Computed values

According to GGA-PBEsol, In$_3$GaN$_2$As$_2$ in No. 38 has an enthalpy of formation of 0.07 eV per atom.
According to PBEsol+DMFT, NiSn in P63/mmc (-1.5% uniaxial strain along [0001]) has a largest persistent d-electron local moment in the paramagnet of 0.041 Bohr magnetons, an instantaneous d-shell moment (maximum over sites) of 0.970 Bohr magnetons and a quasiparticle mass renormalization of 1.198.
When AlAsO4 (trigonal, P3121) is measured, the density is 3.36 g/cm³ (293 K, X-ray density). According to r²SCAN, AlAsO$_4$ in No. 13 has a density of 5.218 g/cm^3, an average nearest-neighbor distance of 1.807 angstrom, a unit cell dimension a of 4.284 angstrom, a cell length b of 5.251 angstrom, a cell length c of 4.697 angstrom and an interaxial angle β in the conventional cell of 92.00 °.
At the AK13 level, SbScSeSTe in No. 8 shows a reciprocal of the direction-averaged inverse hole effective mass of 0.595 m_0.
According to PET-OMAD-S (machine-learned potential), SrPd2SiP in I4mm has an enthalpy of formation of -0.88 eV per atom.
At the HSE level, orthorhombic GaAlIn2SbAs3 in Pmm2, No. 25 shows a V/N of 27.0 Å^3/atom.
According to GGA-PBEsol, RhIr$_2$Al$_4$ in No. 166 has an elastic stiffness constant C$_{33}$ of 289.4 GPa, an elastic stiffness constant C$_{44}$ of 67.81 GPa, a ν (Hill average) of 0.312, a longitudinal sound velocity v$_l$ (polycrystalline) of 5.561 km s⁻¹, a shear sound speed (polycrystalline) of 2.904 km s⁻¹ and an elastic Debye temperature θ$_D$ of 395.0 K.
At the r²SCAN level, Ta$_2$FeCoPt$_4$ in No. 65 (on the lattice of Ta2FeCoNi4) shows a lowest optical-branch frequency at the BZ center (negative for an imaginary mode) of 99.11 1/cm.
According to SCAN, YSc2AlN4 in Pm has a calculated E$_g$ of 2.22 eV.
At the DFT-LDA level, Al3P2As in Imm2 (-1.6% biaxial strain in the (001) plane) shows an energy relative to the unstrained structure of 4.348 meV/atom and a mean in-plane normal stress in the tension-positive convention of -2.070 GPa.
According to GGA-PBEsol, Mg2SnSiN4 in I-42m (at 2 GPa) has a lowest optical-branch frequency at the BZ center (negative for an imaginary mode) of 200.3 1/cm, an average high-frequency dielectric constant of 5.390, a long-wavelength index of refraction (isotropic average) of 2.322 and an optical birefringence (extraordinary minus ordinary) of -0.188.
According to HSE12, Ba$_2$SrMn$_2$O$_8$ in No. 166 (+1.5% biaxial strain in the (0001) plane, other dimensions held) has a calculated E$_g$ of 4.04 eV.
At the HSE level, Cu$_2$GaAlS$_4$ in No. 121 shows a calculated E$_g$ of 2.20 eV.
At the SOGGA level, BAl$_3$P$_3$Sb in No. 38 (remark: doubtful) shows an ε$_s$ of 12.0.
At the revTPSS level, SnSe$_2$O$_6$ in No. 14 (+2.4% biaxial strain in the (100) plane) shows a calculated minimum direct band gap of 3.807 eV.
At the PBE0 level, Hg$_4$ZnS$_2$Te$_3$ in No. 160 (on the lattice of Cd4ZnS2Te3) shows a calculated minimum direct band gap of 0.437 eV.